DFT results

Formula, Symmetry, System, Method, Remark, Result
O1-NiO2, -, N_O center, r2SCAN+rVV10 with HSE06 band edges, -, emission width at 300 K (hole capture at charge -1) 0.26 eV
BaBe2Si2O7, Pmn21, Be on Si's site, r2SCAN with HSE06 band edges, further charges may be stable, emission width at 300 K (electron capture at charge -1) 0.88 eV
Y2Ba2O5, C2/m, Mg_Y center, r2SCAN with HSE06 band edges, -, emission width at 300 K (electron capture at charge 0) 0.67 eV
Mg2CdO3, P-3m1, "O vacancy, site 2d at 1/3 2/3 0.81", r2SCAN with HSE06 band edges, further charges may be stable, emission width at 300 K (hole capture at charge +1) 0.54 eV